First-principles data

r2SCAN+D3(BJ) predicts that Lu substituting for Ba (6-fold site) in palmierite-type Ba3Nb2O8 in R-3m (1 in 12) (remark: doubtful) has a total spin magnetic moment of the cell of 0.001 μ_B and a maximum local spin moment of 0.000 μ_B.

r2SCAN predicts that a neutral vacancy on the phosphorus sublattice (site 2 of 4) in ordered In0.5Ga0.5P0.5As0.5 in R3m (supercell size: 48 atoms) (remark: doubtful: the moment doesn't fit the electron count, so bands are partly filled on this k-mesh) has a total spin magnetic moment of the cell of 0.875 μ_B and a maximum local spin moment of 0.096 μ_B.

r2SCAN gives a cadmium substitutional on scandium in ordered Sc0.25In0.5Al0.25N in Amm2 (1-in-4 replacement) a total spin magnetic moment of the cell of 1 μ_B and a maximum local spin moment of 0.244 μ_B.

PBEsol gives a neutral Ba vacancy in Ba2CrNbO6 in Fm-3m (40-atom cell) (remark: not the ground state) a total spin magnetic moment of the cell of 10 μ_B and a maximum local spin moment of 2.066 μ_B.

PBEsol gives a neutral vacancy on the rubidium sublattice in ordered Cs0.5Rb0.5CaBi in P4mm (supercell size: 24 atoms) (remark: doubtful) a total spin magnetic moment of the cell of 0.481 μ_B and a maximum local spin moment of 0.039 μ_B.

HSE06 predicts that a bismuth substitutional on selenium (site 2 of 2) in ordered Cd0.5Zn0.5Se0.5Te0.5 in I212121 (1-in-8 replacement) (remark: doubtful) has a total spin magnetic moment of the cell of 0.000 μ_B and a maximum local spin moment of 0.000 μ_B.

PBEsol predicts that a tungsten substitutional on nickel in barium nickel trioxide in P63mc (1-in-6 replacement) has a total spin magnetic moment of the cell of 2 μ_B and a maximum local spin moment of 1.353 μ_B.

LDA predicts that Sc substituting for Nb in LiNbO2 in P63/mmc (1 in 8) has a total spin magnetic moment of the cell of 0.072 μ_B and a maximum local spin moment of 0.013 μ_B.

r2SCAN predicts that Br substituting for O (site 1 of 4) in Sr4Ti3O10 in I4/mmm (5% Br) (remark: doubtful: the moment doesn't fit the electron count, so bands are partly filled on this k-mesh) has a total spin magnetic moment of the cell of 0.750 μ_B and a maximum local spin moment of 0.114 μ_B.

HSE06 gives In substituting for Mo in Cs2MoBr6 in Fm-3m (1 in 4) a total spin magnetic moment of the cell of 5 μ_B and a maximum local spin moment of 1.534 μ_B.

r2SCAN+rVV10 gives a lithium substitutional on beryllium in Be2F8K2Sr in R-3m (1-in-8 replacement) a total spin magnetic moment of the cell of 1 μ_B and a maximum local spin moment of 0.213 μ_B.

SCAN+rVV10 gives an indium substitutional on magnesium in wolframite-type magnesium molybdate in P2/c (1-in-4 replacement) a total spin magnetic moment of the cell of 1 μ_B and a maximum local spin moment of 0.558 μ_B.

HSE06 gives a selenium substitutional on bismuth in tristrontium dibismuthide in R-3c (1-in-12 replacement) (remark: doubtful) a total spin magnetic moment of the cell of 0.500 μ_B and a maximum local spin moment of 0.013 μ_B.

PBEsol predicts that a lithium substitutional on magnesium in anhydrous magnesium sulfate in Pmn21 (1-in-4 replacement) has a total spin magnetic moment of the cell of 0.996 μ_B and a maximum local spin moment of 0.107 μ_B.

LDA+U gives a neutral vacancy on the oxygen sublattice (next to 2 Mn and 1 Pd) in MnO4Pd in C2/m (supercell size: 36 atoms) (remark: not the ground state) a total spin magnetic moment of the cell of 18 μ_B and a maximum local spin moment of 3.308 μ_B.

PBEsol gives a neutral interstitial oxygen atom in AlGa4Mn in I4/mcm (supercell size: 24 atoms) (remark: doubtful) a total spin magnetic moment of the cell of 3.551 μ_B.

SCAN+rVV10 predicts that an arsenic substitutional on selenium (next to 5 Ba and 1 Ca) in ordered Ba0.75Ca0.25Se in Cmmm (1-in-16 replacement) has a total spin magnetic moment of the cell of 1 μ_B.

r2SCAN+D3(BJ)-ATM gives Ge substituting for Cu in delafossite LaCuO2 in R-3m (1 in 8) a total spin magnetic moment of the cell of 1 μ_B and a maximum local spin moment of 0.108 μ_B.

LDA predicts that a silver substitutional on tin in rhombohedral cadmium metastannate (12.5% Ag doping) has a total spin magnetic moment of the cell of 1 μ_B and a maximum local spin moment of 0.276 μ_B.

r2SCAN predicts that a chromium substitutional on manganese in Ruddlesden–Popper Ca3Mn2O7 in Cmc21 (1-in-8 replacement) (remark: not the ground state) has a total spin magnetic moment of the cell of 23 μ_B and a maximum local spin moment of 2.595 μ_B.

r2SCAN gives a neutral vacancy on the chlorine sublattice in Cl6KV in F-43m (supercell size: 32 atoms) a total spin magnetic moment of the cell of 1 μ_B and a maximum local spin moment of 0.717 μ_B.

r2SCAN predicts that a neutral vacancy on the cadmium sublattice (site 4 of 4) in Cd6Se5Te in Pmm2 (supercell size: 24 atoms) (remark: doubtful: the moment doesn't fit the electron count, so bands are partly filled on this k-mesh) has a total spin magnetic moment of the cell of 0.775 μ_B and a maximum local spin moment of 0.173 μ_B.

PBEsol predicts that Ni substituting for Ga in Ga2Te5 in I4/m (1 in 8) has a total spin magnetic moment of the cell of 0.995 μ_B and a maximum local spin moment of 0.443 μ_B.

PBEsol predicts that a neutral O vacancy (3-fold site) in NaNiAsO4 in P-1 (42-atom cell) has a total spin magnetic moment of the cell of 12 μ_B and a maximum local spin moment of 1.567 μ_B.

r2SCAN gives a manganese substitutional on magnesium in geikielite (magnesium titanium trioxide) (1-in-8 replacement) a total spin magnetic moment of the cell of 5 μ_B and a maximum local spin moment of 4.210 μ_B.

r2SCAN+rVV10 predicts that a neutral Cu vacancy in SrCuF4 in I4/mcm (24-atom cell) has a total spin magnetic moment of the cell of 3 μ_B and a maximum local spin moment of 1.228 μ_B.

DSH predicts that a neutral P vacancy (site 4 of 5) in B6P5As in Cm (24-atom cell) has a total spin magnetic moment of the cell of 1 μ_B and a maximum local spin moment of 0.330 μ_B.

r2SCAN gives a manganese substitutional on silicon in orthorhombic zinc silicon nitride in Pna21 (1-in-8 replacement) a total spin magnetic moment of the cell of 3 μ_B and a maximum local spin moment of 2.522 μ_B.

PBEsol+D3(BJ) predicts that a zinc substitutional on boron (site 4 of 4) in B3Si in C2/m (1-in-48 replacement) (remark: doubtful: the moment doesn't fit the electron count, so bands are partly filled on this k-mesh) has a total spin magnetic moment of the cell of 0.641 μ_B and a maximum local spin moment of 0.102 μ_B.

PBE0-1/3 gives a lithium substitutional on bismuth in Bi2MgO6 in P42/mnm (1-in-8 replacement) a total spin magnetic moment of the cell of 4 μ_B and a maximum local spin moment of 0.882 μ_B.

Hartree-Fock predicts that a chlorine substitutional on oxygen (site 2 of 2) in LaO8Si2Ta in I-4 (1-in-32 replacement) has a total spin magnetic moment of the cell of 1 μ_B and a maximum local spin moment of 0.506 μ_B.

BEEF-vdW gives a ruthenium substitutional on indium in thortveitite-type indium digermanate (1-in-6 replacement) a total spin magnetic moment of the cell of 1 μ_B and a maximum local spin moment of 0.820 μ_B.